Q: What does RPBE//rev-vdW-DF2 give for the dissociation of adsorbed CH3CH(CH3)O into adsorbed CH3C(CH3)O and H on Rh(111)?
A: The forward barrier Ea,fwd, referenced to the adsorbed reactant is 0.77 eV.

Q: What does ωB97X-D3(BJ) give for gaseous WBr3 (name: tungsten tribromide)?
A: The tungsten–bromine distance (centre to ligand) is 2.385 angstrom and the Br–W–Br interatomic angle is 120 °.

Q: What does rev-vdW-DF2 on r2SCAN+rVV10 geometries give for the reaction Si-O + H2O → Si-OH + H-O of one molecule with one Si-O bond in amorphous Zn2SiO4 (at one 1.59 Å bond picked for a low product, with the attacked Si bonded to 4 O, and the leaving O to 1 Si and 1 Zn at an angle of 145° to the bond) (remark: the same calculation in r2SCAN+rVV10 missed its lab check on reaction energies; a learned potential made the glass; other bonds change too; the search is unsure in glasses with a metal; the molecule splits at another bond first)?
A: The energy of the product minus that of the free molecule plus the empty glass is -1.80 eV.

Q: What does B2GP-PLYP-D3(BJ)//ωB97X-D3(BJ) give for the gas-phase dissociative electron attachment e⁻ + SiMe3(dmae) → SiMe3 + dmae⁻ (dmae: 2-dimethylaminoethoxo) (remark: not checked against measurements)?
A: The 0 K thermochemical threshold energy is 3.27 eV.

Q: What does r2SCAN+rVV10 give for zinc blende Al0.67Sc0.33N with Ga on 25% of the cation sites (stress-free, one quasi-random Al20Sc16Ga12N48 cell)?
A: The unit-cell edge length a is 4.562 angstrom.

Task: estimate the r2SCAN+rVV10 result for the band of the antisymmetric Si-N stretch of N bonded to Hf and two Si (one mode per cell) at the reacting site after the step N-HfCl3* + NH3 → N-HfCl2(NH2)* + HCl (earlier: HfCl4 binds at N-H and loses Cl as HCl) on β-Si3N4(0001) surface terminated with 6.0 NH2 and 6.0 NH per nm² (simulation cell of 1.5 nm²) (remark: not checked against measurements; the product may have lower forms).
Answer: IR band intensity per simulation cell (electric field along the surface normal) 47 km/mol

Task: estimate the ωB97M-V//ωB97X-D3(BJ) result for gaseous La(SH) (name: (sulfanyl)lanthanum).
Answer: La 5d component of the MO hosting the attached electron after geometry relaxation of the anion 79 %, La 6s component of the MO hosting the attached electron after geometry relaxation of the anion 12 %, contribution from outside the free atoms' occupied shells to the extra electron's orbital in the optimised anion 9 % and r.m.s. radius of the attached electron's orbital in the geometry-optimised anion 2.1 angstrom

Task: estimate the r2SCAN + Boltzmann transport with a constant mean free path result for Nb2OsB2 (space group P4/mnc, No. 128) (at the r2SCAN equilibrium geometry) (remark: this method missed its lab check; the bands' parts of the mean Hall coefficient nearly cancel, so unequal scattering could change even its sign).
Answer: effective carrier density derived from the magnitude of the averaged Hall coefficient at 295 K 3.87 ×10²² cm⁻³ and Hall mobility μH at 295 K per nanometer of mean free path 0.917 cm2/V·s

Task: estimate the LDA result for a 5-layer stack of MoS2 in AbA CaC AcA CaC AcA stacking (stacking listed bottom to top, anions in uppercase) (remark: not checked against measurements).
Answer: in-plane lattice parameter a constrained to the monolayer value 3.120 angstrom, dipole potential step (upper vacuum relative to lower vacuum) 83.4 mV and vertical electric polarisation P_2D (upwards taken as positive) 0.738 pC/m

Task: estimate the HSE result for the complex formed by an aluminum-site vacancy and substitutional fluorine on the oxygen site in θ-Al2O3 (space group C2/m, No. 12) (ground-state structure at each charge state q) (remark: not checked against measurements).
Answer: E(0/-1) - E_VBM 1.19 eV, pressure derivative of the (0/-1) level position above the valence-band maximum -12 meV/GPa and d(EC − ET)/dp, 0/-1 level 57 meV/GPa

Q: What does RPBE//rev-vdW-DF2 give for Ru(chd)(CO)3 adsorbed on Ru(0001) precovered with 7.5 CO per nm² (1.59 nm² cell, chd: 1,3-cyclohexadiene) (remark: the same calculation in rev-vdW-DF2 missed its lab check on clean surfaces)?
A: The adsorption energy ΔE_ads (exothermic negative) is 0.58 eV and the adsorption energy penalty vs. the clean surface (positive = weaker binding) is 1.77 eV.

Task: estimate the transition-state theory on optB88-vdW//r2SCAN+rVV10 result for the reaction O-H* + SiHCl3 → O-SiCl3* + H2 on SiOCH, modeled as methylated amorphous SiO2 with 2.8 Si-CH3 and 1.4 OH per nm² (supercell area 1.45 nm², p_gas = 10 Pa) (remark: r2SCAN+rVV10 missed its lab check on sticking probabilities; one patch of a glass that a learned potential made; the slab may have a lower form; with estimated vibrations).
Answer: log10 of the net turnover frequency in s⁻¹ at 150 °C, neglecting competing reactions -12.5, log10 of the net turnover frequency in s⁻¹ at 250 °C, neglecting competing reactions -10.2, log10 of the net turnover frequency in s⁻¹ at 350 °C, neglecting competing reactions -8.7 and log10 of the net turnover frequency in s⁻¹ at 450 °C, neglecting competing reactions -7.5

Task: estimate the r2SCAN ΔSCF result for the complex formed by a selenium-site vacancy and substitutional nitrogen on the selenium site in 2H-WSe2 (2H polytype, at the measured lattice, charge +1, atom: Se with 3 W at 2.50 to 2.55 Å, 3.2 Å from the defect) (remark: such values missed their lab check, which had only other elements).
Answer: Se 3d BE shift vs. pristine crystal 0.49 eV, initial-state component of the selenium 3d XPS chemical shift, referenced to the defect-free host 0.52 eV and final-state relaxation contribution to the Se 3d BE shift from the perfect-lattice value -0.03 eV

Q: What does r2SCAN (VASP) give for germanium replacing arsenic at the intrinsic stacking fault on the (111) plane in GaAs (space group F-43m, No. 216) (q = -1)?
A: The Bader charge of Ge at the site nearest the fault plane is -0.4 e, the closest germanium–gallium contact at the position nearest the plane of the fault is 2.400 angstrom, the off-center displacement of Ge at the site closest to the fault plane is 0.00 angstrom, the Bader charge on Ge in the bulk-like region far from the fault is -0.4 e, the d_min(Ge–Ga) far from the fault is 2.396 angstrom and the distance of the Ge atom from its ideal site in the bulk-like region far from the fault is 0.00 angstrom.

Q: What does r2SCAN+rVV10//rev-vdW-DF2 give for Ta(NH2)(HI)I4(ads) on nitrogen-terminated ε-TaN(10-11) (remark: the same calculation in rev-vdW-DF2 missed its lab check; some starts fell apart, so it may be short-lived)?
A: The E_f (vs. Ta(s), HI(g), NH3(g), H2(g)) is -7.26 eV.

Task: estimate the ωB97M-V/SMD//B3LYP-D4 result for the wet-chemical oxidation by aqueous H2O2 of the Si-Si bond of SiHF-Si on a Si(100)-like edge of a 10-atom Si cage cluster passivated with H (with 3 extra water molecules treated explicitly, 1 mol L⁻¹ etchant, oxidation via a multistep mechanism) (remark: this method missed its lab check).
Answer: ΔE_elec of the reactant complex vs. separated reactants -34.3 kJ mol⁻¹, Eel(TS1) − Eel(separated reactants) for Si–O bond formation with H transfer -10.7 kJ mol⁻¹, ΔE_elec of the intermediate (adduct) vs. separated reactants -11.6 kJ mol⁻¹, electronic energy of the second transition state relative to the separated reactants (Si-O forms, Si-Si breaks, O-O breaks and 2 H transfers) 30.5 kJ/mol and electronic energy of the post-reactive complex measured from the reactants at infinite separation -533.4 kJ mol⁻¹

Q: What does ωB97X-D3(BJ) give for gaseous Ni(CO)2(NCMe)⁺ (doublet, cation of: (acetonitrile)dicarbonylnickel)?
A: The q_Hirshfeld(Ni) is 0.28 e, the minimum Hirshfeld charge on a single CO ligand is 0.19 e, the highest Hirshfeld charge on any carbonyl ligand is 0.20 e, the Hirshfeld charge on the acetonitrile ligand is 0.33 e, the Hirshfeld spin population on the Ni atom is 0.92 and the minimum Hirshfeld spin population of an individual coordinated CO is 0.02.

Q: What does harmonic transition-state theory on optB88-vdW//rev-vdW-DF2 give for MoO(HCl)NCl2* dissociation to MoONCl2* + HCl* on β-Mo2N(001) (Mo/N termination) (remark: the same calculation in rev-vdW-DF2 missed its lab check on barriers; the surface itself rearranges; only an estimate, as no saddle converged)?
A: The log10(k1/s⁻¹), forward step, T = 200 °C is -16.9, the log10(k1/s⁻¹), forward step, T = 300 °C is -11.6, the log10(k1/s⁻¹), forward step, T = 400 °C is -7.9 and the log10 of the site-normalized backward rate constant in s⁻¹ at unit coverages, 300 °C is -14.3.

Q: What does LAK on r2SCAN geometries give for a Zn atom (bonded to 4 O; to 5 O without the defect; 3.46 Å from the defect) at interstitial H (charge -1; as a hydroxyl; nearest metals In at 2.6 Å, In at 2.7 Å, In at 2.7 Å, Zn at 2.8 Å and Ga at 2.9 Å) in amorphous InGaZnO_x (In/Ga/Zn molar ratio 5/1/6) (remark: such values missed their lab check; a learned potential made the glass; metals trap two of the electrons, and in HSE06 such forms are almost never as stable as charge +1; includes a lasting rearrangement of the glass)?
A: The ⁶⁷Zn quadrupolar coupling constant C_Q is 24.6 MHz.

Q: What does GGA-PBEsol give for Si-substituted Pca2₁ HfO2, 6.25% of cation sites (-2% biaxially strained (111) film, disorder represented by a single Hf30Si2O64 SQS, concerted polarization flip along the tetragonal pathway) (remark: not checked against measurements; the tetragonal structure is distorted)?
A: The ferroelectric switching barrier is 12.8 meV per formula unit, the end-point energy difference of the switching path (final minus initial) at fixed dopant arrangement is -0.8 meV per formula unit and the spontaneous polarization Ps (half the switched charge along c) is 41.0 μC/cm2.

Q: What does vdW-DF2 give for benzene adsorbed on Co(0001), with a full layer of H in fcc hollows (molecularly adsorbed at 1.19 per nm²) (remark: not checked against measurements)?
A: The adsorbate binding energy Eb (more negative = stronger binding) is -0.43 eV.

Task: estimate the rev-vdW-DF2 result for CH* on Mo(321).
Answer: shortest C-Mo distance (adsorbate C, surface Mo) 2.19 angstrom and C–H bond length in the adsorbate 1.11 angstrom

Q: What does r2SCAN+rVV10//rev-vdW-DF2 give for H atom transfer from adsorbed AlH(CH3)2Cl to the Al-terminated Al3Ti(110) surface, leaving Al(CH3)2Cl* (remark: the same calculation in rev-vdW-DF2 missed its lab check; no saddle was found on the path; the top lies below the separated reactants or products)?
A: The energy of the highest point on the proposed path relative to the adsorbed reactant is 0.06 eV.

Task: estimate the transition-state theory with Eckart tunneling on PW6B95-D3(BJ)//ωB97X-D3(BJ) result for the gas-phase reaction of PtCl2(CO) with HCl giving the oxidative-addition product PtHCl3(CO) (remark: the same calculation in ωB97M-V missed its lab check on rates; may be far slower at low pressure).
Answer: log10(k∞/cm³ molecule⁻¹ s⁻¹) at 100 °C -15.7, log10(k∞/cm³ molecule⁻¹ s⁻¹) at 200 °C -15.1, log10(k∞/cm³ molecule⁻¹ s⁻¹) at 300 °C -14.7 and log10(k∞/cm³ molecule⁻¹ s⁻¹) at 400 °C -14.4